1. vapor-phase conversion of CuI and Al(CH3)2Cl into CuCl and Al(CH3)2I by exchange of ligands: ωB97X-D3(BJ) Cu-I distance (reacting bond in the first reactant) 2.37 Å, Cu-I Mayer bond order (reacting bond in the first reactant) 1.04, Hirshfeld charge on the Cu in the first reactant 0.36 e, Al-Cl distance (reacting bond in the second reactant) 2.11 Å, Al-Cl Mayer bond order (reacting bond in the second reactant) 1.14, Hirshfeld charge on the Al in the second reactant 0.58 e